Simulation summary

DFT-r2SCAN run on N at the (10-11)[1-210] symmetric tilt grain boundary in hcp Ru, one solute atom per 0.66 nm² (remark: this method missed its lab check) finished: solute trapping energy at the most stable trap site relative to an interstitial site in bulk Ru, negative if trapped = -0.69 eV